Q: What does DFT (r2SCAN) give for a pair of substitutional aluminum (replacing rhodium) and interstitial nitrogen atoms in Rh (Fm-3m, No. 225) (supercell, N_sites = 108)?
A: The distance between the aluminum and nitrogen atoms in the most energetically favorable arrangement found is 3.38 Å.

Task: estimate the ωB97X-D3(BJ) result for an intermediate of the gas-phase ligand exchange W((CH3)3CN)2(N(CH3)2)2 + AlH3 → WH((CH3)3CN)2(N(CH3)2) + AlH2(N(CH3)2) (spin singlet, original and newly formed bonds coexisting).
Answer: r_Al–N (bond formed during the reaction) 1.93 Å and MBO of the Al–N bond that forms in the reaction 0.66